Simulation summary

Ag5BiF8 (space group C2/m, #12) / DFT (PBEsol) / electron effective mass m* 1.57 m0
HfTi2Pt4P4 (space group I-42m, #121) / DFT (r2SCAN) / electron effective mass m* 0.70 m0
MgCu2SiS2Te2 (space group C2, #5) / r2SCAN+D3(BJ) / electron effective mass m* 0.22 m0
ordered Cd0.25Hg0.25Zn0.5Se (space group P3m1, #156) / DFT (r2SCAN) / electron effective mass m* 0.07 m0